DFT results

Compound, Space group, System, Functional, Result
Sc2GaAlN4, R3m, on the lattice of Sc2InAlN4, DFT (PBEsol), average nearest-neighbor distance 2.192 angstrom; mean Ga-site bond distance (CN = 6) 2.198 angstrom
Zn₂STe, P3m1, "+3% (0001) biaxial strain, out-of-plane dimension fixed", DFT (PBEsol), average nearest-neighbor distance 2.440 angstrom; shortest Te–neighbor distance in the first coordination shell 2.606 angstrom; longest Te–X distance (X = first-shell neighbor) 2.658 angstrom